crystal & functional & remark & result \\
\hline
the reaction Rh(CH2CHCH2)* + H* → Rh* + CH3CHCH2* on Al/Rh-terminated RhAl(110) & harmonic transition-state theory on optB88-vdW//rev-vdW-DF2 & the same calculation in rev-vdW-DF2 missed its lab check on barriers; the saddle is only one stage's, and another may be higher; DFT didn't follow the whole path & log10 of the forward rate constant in s⁻¹ (200 °C, per site at unit coverages) 4.8; log10 of the forward rate constant in s⁻¹ (300 °C, per site at unit coverages) 6.2; log10 of the forward rate constant in s⁻¹ (400 °C, per site at unit coverages) 7.2; log10 of the backward rate constant in s⁻¹ (300 °C, per site at unit coverages) 9.9 \\
the reaction CH3CH2OH* → CH3CH2O* + H* on Ir(111) & harmonic transition-state theory on r²SCAN+rVV10//rev-vdW-DF2 & the same calculation in rev-vdW-DF2 missed its lab check on barriers & log10 of the forward rate constant in s⁻¹ (200 °C) 6.2; log10 of the forward rate constant in s⁻¹ (300 °C) 7.3; log10 of the forward rate constant in s⁻¹ (400 °C) 8.1; log10 of the backward rate constant in s⁻¹ (300 °C, per site at unit coverages) 6.9; log10 of the reaction probability per collision from the gas (300 °C) -1.0 \\
elementary step *Zn(C2H5) + *RuF5 → *Zn(C2H5)F + *RuF4 on the Ru(0001) surface & harmonic transition-state theory on RPBE//rev-vdW-DF2 & further bonds break past the saddle & log10 of the forward rate constant in s⁻¹ (200 °C, per site at unit coverages) 9.1; log10 of the forward rate constant in s⁻¹ (300 °C, per site at unit coverages) 9.7; log10 of the forward rate constant in s⁻¹ (400 °C, per site at unit coverages) 10.1; log10 of the backward rate constant in s⁻¹ (300 °C, per site at unit coverages) 8.7 \\
dissociation step *CH$_3$OH → *CH$_3$ + *OH on the (110) facet of CoAl terminated by both Al and Co & harmonic transition-state theory on r²SCAN+rVV10//rev-vdW-DF2 & the same calculation in rev-vdW-DF2 missed its lab check on barriers; the energy of spin polarization is rev-vdW-DF2's; the program warned about an electronic state; the slab's lower magnetic state isn't used & log10 of the forward rate constant in s⁻¹ (200 °C) 1.1; log10 of the forward rate constant in s⁻¹ (300 °C) 3.2; log10 of the forward rate constant in s⁻¹ (400 °C) 4.7; log10 of the backward rate constant in s⁻¹ (300 °C, per site at unit coverages) -11.3; log10 of the reaction probability per collision from the gas (300 °C) -7.3 \\
the reaction SiH3CH3* → CH3* + SiH3* on Ru/Si-terminated CsCl-type RuSi(110) & harmonic transition-state theory on r²SCAN+rVV10//rev-vdW-DF2 & the same calculation in rev-vdW-DF2 missed its lab check on barriers; it probably has a faster way to split & log10 of the forward rate constant in s⁻¹ (200 °C) -2.5; log10 of the forward rate constant in s⁻¹ (300 °C) 0.1; log10 of the forward rate constant in s⁻¹ (400 °C) 2.0; log10 of the backward rate constant in s⁻¹ (300 °C, per site at unit coverages) 6.7; log10 of the reaction probability per collision from the gas (300 °C) -0.4 \\
CHCHCHCHCCHC(ads) → CHCHCCHC(ads) + C$_2$H$_2$(ads) on Rh(111) & harmonic transition-state theory on RPBE//rev-vdW-DF2 & - & log10 of the forward rate constant in s⁻¹ (200 °C) 0.6; log10 of the forward rate constant in s⁻¹ (300 °C) 2.8; log10 of the forward rate constant in s⁻¹ (400 °C) 4.3; log10 of the backward rate constant in s⁻¹ (300 °C, per site at unit coverages) 3.8 \\
H atom transfer from adsorbed N(CH$_3$)$_2$ to the Al-terminated RuAl(100) surface, leaving CH$_3$NCH$_2$* & harmonic transition-state theory on r²SCAN+rVV10//rev-vdW-DF2 & the same calculation in rev-vdW-DF2 missed its lab check on barriers & log10 of the forward rate constant in s⁻¹ (200 °C) 1.3; log10 of the forward rate constant in s⁻¹ (300 °C) 3.5; log10 of the forward rate constant in s⁻¹ (400 °C) 5.0; log10 of the backward rate constant in s⁻¹ (300 °C, per site at unit coverages) 8.3 \\
the reaction CH3CH* → CH2CH* + H* on Co/Si-terminated CoSi(100) & harmonic transition-state theory on RPBE//rev-vdW-DF2 & - & log10 of the forward rate constant in s⁻¹ (200 °C) 10.7; log10 of the forward rate constant in s⁻¹ (300 °C) 11.2; log10 of the forward rate constant in s⁻¹ (400 °C) 11.5; log10 of the backward rate constant in s⁻¹ (300 °C, per site at unit coverages) 10.0 \\
CH$_3$C(O)O* → CH$_2$C(O)O* + H* on Cu(111) & harmonic transition-state theory on optB88-vdW//rev-vdW-DF2 & the same calculation in rev-vdW-DF2 missed its lab check on barriers & log10 of the forward rate constant in s⁻¹ (200 °C) -7.0; log10 of the forward rate constant in s⁻¹ (300 °C) -3.7; log10 of the forward rate constant in s⁻¹ (400 °C) -1.3; log10 of the backward rate constant in s⁻¹ (300 °C, per site at unit coverages) 7.4 \\
bond cleavage in MoO$_2$(NH)Br$_2$* yielding MoO$_2$(NH)Br* and Br* on the Mo/N-terminated (001) facet of β-phase Mo$_2$N & harmonic transition-state theory on optB88-vdW//rev-vdW-DF2 & the same calculation in rev-vdW-DF2 missed its lab check on barriers & log10 of the forward rate constant in s⁻¹ (200 °C) 12.6; log10 of the forward rate constant in s⁻¹ (300 °C) 12.6; log10 of the forward rate constant in s⁻¹ (400 °C) 12.6 \\
the reaction NH2* → NH* + H* on Co/Si-terminated CoSi2(110) & harmonic transition-state theory on RPBE//rev-vdW-DF2 & - & log10 of the forward rate constant in s⁻¹ (200 °C) 1.9; log10 of the forward rate constant in s⁻¹ (300 °C) 3.9; log10 of the forward rate constant in s⁻¹ (400 °C) 5.2; log10 of the backward rate constant in s⁻¹ (300 °C, per site at unit coverages) 4.2 \\
the reaction Sc(N(CH3)2)* + H* → Sc* + HN(CH3)2* on Al/Sc-terminated Al3Sc(111) & harmonic transition-state theory on RPBE//rev-vdW-DF2 & the saddle is only one stage's, and another may be higher; DFT didn't follow the whole path & log10 of the forward rate constant in s⁻¹ (200 °C, per site at unit coverages) 3.3; log10 of the forward rate constant in s⁻¹ (300 °C, per site at unit coverages) 5.3; log10 of the forward rate constant in s⁻¹ (400 °C, per site at unit coverages) 6.6; log10 of the backward rate constant in s⁻¹ (300 °C, per site at unit coverages) 12.8 \\
CHCHC(CHC)CHCH + O → CHCHC(CHC)CHC + OH reaction with all species adsorbed on Ni(111) & harmonic transition-state theory on optB88-vdW//rev-vdW-DF2 & the same calculation in rev-vdW-DF2 missed its lab check on barriers & log10 of the forward rate constant in s⁻¹ (200 °C, per site at unit coverages) -0.6; log10 of the forward rate constant in s⁻¹ (300 °C, per site at unit coverages) 1.8; log10 of the forward rate constant in s⁻¹ (400 °C, per site at unit coverages) 3.6; log10 of the backward rate constant in s⁻¹ (300 °C, per site at unit coverages) 3.2 \\
Rh(CH$_2$CHCH$_2$)$_3$* → Rh(CH$_2$CHCH$_2$)$_2$* + CH$_2$CHCH$_2$* reaction on silicon-terminated MnP-type RhSi(011) (axes b < a < c) & harmonic transition-state theory on RPBE//rev-vdW-DF2 & no saddle, and the path may rise further & log10 of the forward rate constant in s⁻¹ (200 °C) 10.9; log10 of the forward rate constant in s⁻¹ (300 °C) 11.2; log10 of the forward rate constant in s⁻¹ (400 °C) 11.5; log10 of the backward rate constant in s⁻¹ (300 °C, per site at unit coverages) -2.1; log10 of the reaction probability per collision from the gas (300 °C) -5.4 \\
the reaction SiH2I* → SiHI* + H* on Si-terminated C54-TiSi2(111) & harmonic transition-state theory on RPBE//rev-vdW-DF2 & - & log10 of the forward rate constant in s⁻¹ (200 °C) 10.1; log10 of the forward rate constant in s⁻¹ (300 °C) 10.5; log10 of the forward rate constant in s⁻¹ (400 °C) 10.8; log10 of the backward rate constant in s⁻¹ (300 °C, per site at unit coverages) 9.4 \\
reaction Hf(N(CH3)2)N* → HfN* + N(CH3)2* on Hf/N-terminated HfN(100) & harmonic transition-state theory on rev-vdW-DF2 & this method missed its lab check on barriers; the program warned about an electronic state & log10 of the forward rate constant in s⁻¹ (200 °C) 3.2; log10 of the forward rate constant in s⁻¹ (300 °C) 4.9; log10 of the forward rate constant in s⁻¹ (400 °C) 6.1; log10 of the backward rate constant in s⁻¹ (300 °C, per site at unit coverages) 8.4 \\